Calculated properties

[HSE] TiAl2 (Cmmm), at 6 GPa: density of states within about 0.2 eV of the Fermi level = 0.282 states/eV per atom
[r²SCAN] Cu3GaTe4 (I-42m): density of states within about 0.2 eV of the Fermi level = 0.601 states/eV per atom, shear modulus (Hill average) = 14.70 GPa, Young's modulus (Hill average) = 40.68 GPa, elastic constant C11 = 68.73 GPa, elastic constant C12 = 53.11 GPa, elastic constant C13 = 52.69 GPa